Simulation summary

Formula & Space group & System & Theory & Remark & Result \\
\hline
(2×1) oxygen-covered Mo(110) surface at half-monolayer coverage in threefold sites & - & reaction H2 → H* + H* (dissociative adsorption), surface cell area 1.12 nm² & r2SCAN+rVV10 & not checked against measurements & adsorption energy before reaction, E(adsorbed) − E(separated) -0.11 eV; reaction energy ΔE, separated reactants → product -0.94 eV \\
Ge–Ge bond rupture on OH⁻ attack in aqueous medium (germanium represented by the cluster GeH2(GeH3)–GeH3) & - & 1 M etchant, +3 explicit H2O, direct reaction, no adduct formed & ωB97M-V/C-PCM//B3LYP-D4 & this method missed its lab check; the vibrations don't confirm a saddle & first-step activation free energy measured from the separated reactants (Ge–O formation with Ge–Ge scission and H transfer, 25 °C) 80.9 kJ/mol \\
F2 on amorphous Al2O3 with 7.2 OH/nm² & - & coverage 0.90 per nm², reacted: split into 2 × F (on Al), 1 F-F bond opened & rev-vdW-DF2//r2SCAN+rVV10 & not checked against measurements; one small patch, and a learned potential made the glass; the surface is metastable, as it has a lower form; other products may be lower & ΔE_ads, reactive, from the gas phase (exothermic < 0) -3.91 eV \\
hydroxylated (101) face of α-cristobalite SiO2 with 4.9 OH nm⁻² present as single silanols & - & loss peak (mostly the O-H stretch of weakly hydrogen-bonded OH bonded to Si; the lower in wavenumber of 2 such) in the infrared difference spectrum (after less before, reacting groups only, field normal to the surface, 20 cm-1 line width) of the step Hf-O-H* + ZrCl4 → Hf-O-ZrCl3* + HCl (earlier: HfCl4 binds at O-H and loses Cl as HCl, then H2O replaces the grafted group's Cl with OH, releasing HCl (three times)), 1.6 nm² supercell & r2SCAN+rVV10 & not checked against measurements; the product may have lower forms & lost infrared intensity, normalised to one cell and quoted for a single line of matching height 3.1 km/mol \\
Si0.5Ge0.5(100)-(2×1), with one H on each dimer atom & - & etch step (*Ge)(*GeH)(*Si)SiH + HF(g) + H2O(g) → (*Ge)(*GeH)(*Si)SiF + H2(g) + H2O(g) (HF replacing H, with H2O as the proton's relay), initial Si site coordination: 1 H at 1.49 Å + 1 Si at 2.36 Å + 2 Ge at 2.40/2.45 Å, A_cell = 1.22 nm² & r2SCAN+rVV10 & this method missed its lab check on barriers; one random arrangement of the alloy & barrier height measured from the adsorbed state 1.01 eV; transition-state energy relative to the separated reactants 0.20 eV; E_TS − E_products(ads) 1.63 eV; E_a,overall (largest rise from any state to a later one, incl. desorption) 1.01 eV \\
amorphous multicomponent oxide with In, Ga and Zn cations in a mole ratio of 5:1:6 & - & Zn atom (bonded to 5 O; to 4 O without the defect; 2.38 Å from the defect) at interstitial H (charge -1; as a hydroxyl; nearest metals In at 2.2 Å, Zn at 2.4 Å, Zn at 2.5 Å, In at 2.5 Å and In at 2.9 Å) & r2SCAN meta-GGA & such values missed their lab check; a learned potential made the glass; metals trap two of the electrons, and in HSE06 such forms are almost never as stable as charge +1; includes a lasting rearrangement of the glass & nuclear quadrupole coupling constant C_Q of ⁶⁷Zn 15.2 MHz; EFG asymmetry parameter η 0.51 \\
surface-fluorinated wurtzite ZnO(0001) bearing 5.6 × 10¹⁴ bridging F/cm², after adsorption of 7.4 × 10¹⁴ HF molecules/cm² & - & surface unit cell of 1.08 nm² & r2SCAN+rVV10 & a rebuilt layer, which a real surface needn't reach; the polar slab has an unscreened field & avg. Bader partial charge, added H on 1 O 0.66 e; average H–O bond length of added H bonded to 1 O 0.987 angstrom \\
gaseous Se(vinyl)2⁻ & - & doublet, anion of: divinylselenium & ωB97X-D3(BJ) & the ion is at best metastable & Se Hirshfeld charge -0.28 e; least positive Hirshfeld charge on one vinyl ligand -0.43 e; most positive Hirshfeld charge on one vinyl ligand -0.29 e; spin population (Hirshfeld) of the selenium atom 0.38; lowest Hirshfeld spin population on one vinyl ligand 0.05; highest Hirshfeld spin population on one vinyl ligand 0.57 \\
bare Co(0001) & - & reaction MoCl5 → MoCl5* (between the inhibitors) at a full inhibitor layer of acetic acid (bound by AcOH → C2H3O2* + ½ H2; 6.8 per nm²), less one molecule per cell,, 1.47 nm² cell, gas at 10 Pa & transition-state theory on r2SCAN+rVV10 & not checked against measurements; from a constrained structure, not a true saddle; other bonds change too; the adsorbed precursor is ionized, so this holds only at about one per cell; the inhibitors move aside, over an unknown barrier; the product can fall back, so it assumes a further step that takes 1 s; the top may be a constrained point on the way into the layer; with estimated vibrations & log₁₀ of the net reaction rate per surface site (s⁻¹) at 250 °C, side reactions ignored 4.1; log₁₀ of the net reaction rate per surface site (s⁻¹) at 400 °C, side reactions ignored 4.1; log₁₀ of the net reaction rate per surface site (s⁻¹) at 550 °C, side reactions ignored 3.4 \\
single Al adatom on a free-standing pristine 1H-MoSe2 monolayer & - & - & RPBE on r2SCAN+rVV10 geometries & the same calculation in r2SCAN+rVV10 missed its lab check & adsorption energy at the most stable site, relative to the isolated atom (positive = bound) 0.78 eV; E_TS (through-sheet penetration, free atom = 0) 1.41 eV \\
pristine β-Si3N4(0001) & - & surface Si atom (bonded to 3 N, and to N of the adsorbate; 0.3 Å below the adsorbate-free surface's top heavy atom) beside intact adsorbed aniline, 0.67 nm⁻² coverage & HSE06 ΔSCF on r2SCAN+rVV10 geometries & its lab check passed, but had no case like this; the surface is metastable, as it has a lower form & BE(Si 2p3/2) relative to E_vac of the surface prior to adsorption (single-line experimental calibration) 106.96 eV; ΔE_B(Si 2p3/2) relative to the substrate line 0.15 eV \\
bixbyite In2O3 & - & O_i-Ga_In, charge +2, C1 symmetry, atom: the defect's O, with 2 O and 1 Ga as neighbours & r2SCAN meta-GGA & - & ω_E (stiffest axis, all other atoms clamped) 713 cm^-1; ν̃_E (intermediate-stiffness axis, all other atoms fixed) 519 cm^-1; single-atom vibrational frequency in the softest direction with all other atoms frozen 395 cm^-1 \\
gaseous Ni(OH)2⁻ & - & anion of: dihydroxonickel & ωB97M-V//ωB97X-D3(BJ) & - & multiplicity of the electronic ground state 2 \\
atomic Sc adsorbed on Sc/Si-terminated ScSi(010) (axes c < a < b) & - & - & r2SCAN+rVV10//rev-vdW-DF2 & the same calculation in rev-vdW-DF2 missed its lab check; the program warned about an electronic state & formation energy referenced to solid Sc 1.45 eV \\
Ga1 Sb1 & F-43m & interstitial Na atom at a coherent twin interface on the (111) plane, rotation-type twin, total supercell charge +1 & HSE06 on r2SCAN geometries & not checked against measurements & minimum segregation energy over sites in the planar fault, for the side of the polar fault on which the defect has the lower energy, negative if bound to the fault -0.235 eV \\
SiF2 adsorbed on the bare (111) facet of Ir & - & molecular adsorbate, areal density 0.98 nm⁻² & r2SCAN+rVV10 & - & shortest bond length between an Si atom of the adsorbate and an Ir atom of the surface 2.33 angstrom; largest-magnitude change in Si-F bond length on adsorption (signed) -0.009 angstrom \\
wurtzite GaN & P63mc & interstitial W, net spin 2 μB at charge +2 and 1 μB at charge +1, in a metastable form at charge +1 & HISS & from an extrapolated curve; such barriers missed their lab check, and real ones can be far lower & classical electron capture barrier at charge +2 from the configuration coordinate diagram 0.01 eV \\
isolated system of one neutral iron atom and one neutral lead atom & - & lowest electronic state found, interaction energy divided by the bare nuclear Coulomb repulsion & scalar-relativistic r2SCAN & not checked against measurements & screening function φ(0.35 Å) 0.0871; screening function φ(0.4 Å) 0.0680; screening function φ(0.45 Å) 0.0541; screening function φ(0.5 Å) 0.0435; screening function φ(0.6 Å) 0.0281; screening function φ(0.7 Å) 0.0183 \\
amorphous InGaZnO4 of low density (5.53 g/cm³) & - & O atom (bonded to 3 In and 1 Zn; 3.14 Å from the defect) at an O vacancy holding one H (charge +1; as H on metal; the missing O was bonded to 1 In and 2 Zn; nearest metals Zn at 1.5 Å, Zn at 1.6 Å, In at 2.5 Å, Ga at 2.9 Å and Zn at 3.4 Å) & HSE06 on r2SCAN geometries & such values missed their lab check; a learned potential made the glass & ¹⁷O C_Q 3.24 MHz \\
SiO2 on Si(111) & - & Si atom (bonded to 1 H at 1.46 Å and 3 O at 1.60 to 1.63 Å; 4.8 Å into the amorphous SiO2 from the interface) in a stack & PBEsol ΔSCF on HSE06 geometries & atoms' shifts narrowly missed their lab check; one small model of the interface; the frozen core made Si's shifts 12% too large in test molecules; includes this model's interface dipole & Si 2p chemical shift from the average binding energy in the bulk-like region of the elemental Si 2.94 eV; initial-state (IS) term of the Si 2p core-level shift (CLS) with the mean line inside the Si taken as zero 0.70 eV; total minus initial-state Si 2p core-level shift (both relative to the mean line inside the Si) 2.24 eV \\
Ga-substituted 3C-SiC (F-43m, 1.56% of the Si sublattice, dopant concentration 7.6×10²⁰ cm⁻³) & - & neutral dopants in a periodic supercell, undoped r2SCAN lattice parameters, without SOC & r2SCAN meta-GGA & not checked against measurements & E_V − E_F (undoped host with the same number of holes in jellium) 0.096 eV \\
O vacancy with added S near the amorphous Al2O3/amorphous InGaZnO4 interface & - & d_int = 0.2 Å (in a-InGaZnO4, from interface #1) & r2SCAN meta-GGA & one site in one model; a lower structure may be missing; includes a wider rearrangement of the stack; not checked against measurements & passivation reaction energy (negative if exothermic) exchanging atoms with orthorhombic S8 (Fermi level at mid-gap of amorphous InGaZnO4) -0.48 eV; passivation energy by reaction with H2S and release of H2, negative if exothermic, Fermi level at midgap of amorphous InGaZnO4 -0.20 eV \\
Mg-Si co-doped wurtzite GaN with 16.7% Mg and 16.7% Si on the cation sites & - & stress-free, Ga32Mg8Si8N48 SQS supercell, one configuration & r2SCAN+rVV10 & not checked against measurements & static k value perpendicular to the c-axis at fixed strain 9.47; static dielectric tensor component ε_33 at fixed strain 10.46 \\
•N≡Si2Ga center near the Si3N4 interface with polar Al0.25Ga0.75N surfaces & - & 1.1 Å into the amorphous Si3N4 from interface 1, the metal face, (0001), of Al0.25Ga0.75N against Si3N4, total charge 0, reaction: N• + H2 → N-H + H & r2SCAN + harmonic transition-state theory & one path at one site in one model; the released atom ends up bonded, not free; more than one step, with one saddle converged; only H's modes are counted; no tunnelling; not checked against measurements & k_H/k_D for the forward reaction at 125 °C 1.3; k_H/k_D for the forward reaction at 400 °C 1.3; factor by which the reverse reaction is faster with hydrogen than with deuterium at 125 °C 1.2; factor by which the reverse reaction is faster with hydrogen than with deuterium at 400 °C 1.2 \\
wurtzite AlN with Zn on 8.33% of the cation sites and Ti on 8.33% of the cation sites & - & (0001) film at +3% biaxial strain, one quasi-random Al40Zn4Ti4N48 cell, single domain & r2SCAN meta-GGA & the same calculation in r2SCAN+rVV10 missed its lab check & piezoelectric strain coefficient d33,f of a clamped thin film, normal to the film plane 10.00 pm/V \\
Pt & Fm-3m & free-standing 3.05 nm thick (110) film, 22 atomic layers & r2SCAN on rescaled PBEsol geometries & not checked against measurements & E − E_bulk per atom at 0 K 0.129 eV atom⁻¹; energy relative to bulk, normalised to the nominal surface area (T = 0 K) 2.07 J/m^2 \\
monoclinic ZrO2 & - & Vac_Zr, N↑ − N↓ equivalent to 1 μB at q = -3 and 0 μB at q = -4 & HSE06 hybrid DFT & one charge is never the lowest (negative U) & total mass-weighted distortion ΔQ (-3/-4) 2.94 amu^½ Å; largest single-atom relaxation between charge states -3 and -4 0.30 angstrom \\
layer of adsorbed C5H5 on the Al/Ni-terminated NiAl(110) slab & - & 0.94 nm² surface supercell & RPBE//rev-vdW-DF2 & not checked against measurements; a forced packing, past saturation & integral formation energy per adsorbate at 6.4 nm⁻², CH4(g)/H2(g) references 8.88 eV \\
non-crystalline CaMgSi2O6 & - & reaction Si-O + H2O → Si-OH + H-O of one molecule with one Si-O bond, attack on Si with 4 O ligands, at one bond of length 1.61 Å selected for a low TS, leaving O attached to 1 Si and 3 Ca at 94°, 105° and 136° relative to the bond & PBE0-D3(BJ) on r2SCAN+rVV10 geometries & a learned potential made the glass & computed zone-center band gap of the bare supercell before adding the molecule 6.69 eV; computed cell bandgap at the Γ point with the molecule adjacent, prior to reaction 6.69 eV \\
otherwise H-passivated Si(001)-2×1 surface with rebonded SB steps & - & reaction Ga(CH3)3(g) → Ga(CH3)2* + CH3* (dissociative adsorption) at two neighbouring rebonded atoms at a step's foot (bare Si and bare Si), surface cell area 4.73 nm² & HSE06-D3(BJ)//r2SCAN+rVV10 & not checked against measurements & reaction energy ΔE, separated reactants → product -3.16 eV \\
amorphous In-Zn-O with In:Zn = 1:2 & - & O atom (bonded to 2 In and 2 Zn; 2.97 Å from the defect) at interstitial H (charge -1; as H on metal; nearest metals Zn at 1.6 Å, In at 2.3 Å, In at 2.5 Å, Zn at 2.8 Å and In at 3.1 Å) & LAK on r2SCAN geometries & such values missed their lab check; a learned potential made the glass; the structure isn't a minimum in HSE06; usually not the lowest form at this charge; includes a lasting rearrangement of the glass & ¹⁷O C_Q 2.80 MHz \\
the second transition state in the aqueous cleavage of the Si-O bond of Si(OH)F2-OSiH3 (a cluster model of SiO2) by H2PO4⁻ & - & 3 further explicit waters, etchant at 1 mol/L, associative path; at this point: Si-O breaks and H transfer & ωB97M-V/SMD//B3LYP-D4 & - & WBI(Si–O_leaving) 0.41; IAO charge on the central Si atom 1.98 e; q_IAO(leaving O) -0.91 e \\